Computed values

formula & symmetry & case & theory & remark & result \\
\hline
UCoAl & P-62m & Hg substituting for Al, 1 in 9 & DFT-r2SCAN & doubtful & DOS within ~0.4 eV of EF 1.019 states/eV per atom; spin polarisation of the electronic states near the Fermi level 37.22 %; net spin magnetisation per cell 15.24 Bohr magnetons; maximum local spin moment 1.871 Bohr magnetons \\
Mn2Ga3 & P4/m & (100) surface, 9.0 Å film & DFT-PBEsol & - & DOS within ~0.2 eV of EF 0.565 states/eV per atom; spin polarisation of the electronic states near the Fermi level -8.38 %; maximum local spin moment 2.980 Bohr magnetons \\
tetragonal ZrCoPt2 & I4/mmm, no. 139 & (100)-oriented surface, 7.8 Å slab & DFT-r2SCAN & - & average nearest-neighbor distance 2.722 Å; film thickness (nucleus to nucleus) 6.146 Å; minimum atomic pair distance r_min 2.689 Å \\
trigonal BaCuTeO6 & P312, no. 149 & (11-20)-oriented surface, 5.1 Å slab & DFT-r2SCAN & - & DOS within ~0.2 eV of EF 1.185 states/eV per atom \\
orthorhombic Mg2PdO4 & Cmmm, no. 65 & Pt replacing Pd, 1/4 substitution & r²SCANh & - & calculated widest DOS gap near the Fermi level EF 2.764 eV; calculated HOMO-LUMO energy gap ΔEHL 2.764 eV \\
ScAg2InO4 & P-3m1 & (10-10) surface, 5.6 Å film & DFT-HSE06 & - & calculated energy band gap 2.2 eV \\
trigonal ordered CuGa0.75Al0.25O2 & P-3m1, no. 164 & N replacing O (site 1 of 4), 12.5% N doping & rev-vdW-DF2+U & doubtful: the moment doesn't fit the electron count, so bands are partly filled on this k-mesh & net spin magnetisation per cell 0.868 Bohr magnetons; maximum local spin moment 0.401 Bohr magnetons \\
orthorhombic Ti3Ge & Cmcm, no. 63 & (110)-oriented surface, 10.0 Å slab & DFT-HSE06 & doubtful: it includes the strain energy of another functional's geometry & surface energy γ 2.3 J m⁻² \\
monoclinic ordered In0.75Al0.25As0.5Sb0.5 & C2, no. 5 & Zn replacing Al, 1/5 substitution & r²SCAN+SOC & - & substitution energy 0.7 eV \\
rhombohedral In2AlN3 & R3, no. 146 & C replacing N (site 2 of 4), 1/24 substitution & r²SCAN+D4 & - & substitution energy 3.9 eV \\
monoclinic ordered TiPtGe0.75Si0.25 & Cm, no. 8 & neutral Pt-on-Ge antisite defect (site 1 of 3), periodic cell with 36 atoms & DFT-r2SCAN & doubtful & net spin magnetisation per cell 2 Bohr magnetons \\
triclinic GeSb3Se6 & P1, no. 1 & - & DFT (LDA) & - & DOS within ~0.4 eV of EF 0.475 states/eV per atom \\